First-principles data

Task: estimate the optB88-vdW on rev-vdW-DF2 geometries result for an ordered monolayer of the carboxylic acid C9H18O2 (R-COOH → RCOO* + H*, R = octyl, H* on a surface anion) on clean α-Al2O3(0001) surface (2.56 × 10¹⁴ molecules/cm², 1 per cell) (remark: this kind of calculation missed its lab check; such changes were mostly too negative).
Answer: work function shift relative to the uncoated surface, from the vacuum potential step in the absence of band bending -1.21 eV

Q: What does optB88-vdW on rev-vdW-DF2 geometries give for an ordered monolayer of the phosphonic acid C6H2F5O3P (R-PO(OH)2 → RPO3H* + ½ H2, R = pentafluorophenyl) on clean copper (111) surface (2.6 × 10¹⁴ molecules/cm², 1 per cell) (remark: this kind of calculation missed its lab check; such changes were mostly too negative; noisy by about 0.05 eV)?
A: The coating-induced work function change is -0.08 eV.